Cu<sub>4</sub>Au<sub>4</sub>In intermetallic (space group Cm, No. 8) by PBEsol (remark: doubtful: the cell and its end members may not have kept one structure) -> energy of mixing ΔE<sub>mix</sub> (reference states: Au<sub>8</sub>In and Cu<sub>8</sub>In, both in space group C2/m) -27.83 meV per atom